Simulation summary

Task: estimate the DFT-PBEsol result for B$_{4}$P$_{2}$AsSb (R3m, no. 160) (remark: without LO-TO splitting).
Answer: highest-frequency Γ mode without LO–TO splitting 793 1/cm

Q: What does MS0 give for CuRh2ScB (P4/mmm, no. 123) (remark: doubtful: the cell isn't fully relaxed)?
A: The formation energy from the elements is -0.57 eV/atom.

Task: estimate the PET-MAD-S 1.6+D3(BJ) (machine-learned potential) result for ordered ZnSe$_{0.25}$Te$_{0.75}$ (Pmm2, no. 25) (remark: without LO-TO splitting).
Answer: highest-frequency Γ mode without LO–TO splitting 212 1/cm

Task: estimate the DFT-r2SCAN result for VNbP$_{2}$ (P$\bar{3}$m1, no. 164).
Answer: in-plane ρ$_{0}$ × λ (⊥ c) 16.04 10⁻¹⁶ Ω m² and ρλ along the c-axis 15.14 10⁻¹⁶ Ω m²

Task: estimate the PET-OMAD-S (machine-learned potential) result for BaMgTe$_{2}$ (Pnma, no. 62).
Answer: G$_{VRH}$ 14.80 GPa, E$_{Hill}$ 38.15 GPa, maximum zone-centre vibrational frequency of the computational cell 278.4 1/cm, Poisson's ratio from the Hill-averaged bulk and shear moduli 0.289, aggregate compressional wave velocity V$_{P}$ 3.203 km/s and shear sound speed (polycrystalline) 1.745 km/s

Q: What does DFT-HSE06 give for Zn4SiGeO8 (F-43m)?
A: The calculated band gap is 3.95 eV.

Task: estimate the MACE-MPA-0 (machine-learned potential) result for SrPtO3 (Imma) (+1% biaxial strain in the (100) plane) (remark: without LO-TO splitting).
Answer: highest-frequency Γ mode without LO–TO splitting 510 1/cm

Q: What does HSE03 give for ordered SrMgZnSi$_{1.5}$Ge$_{0.5}$ (C2, no. 5)?
A: The calculated band gap is 0.00 eV.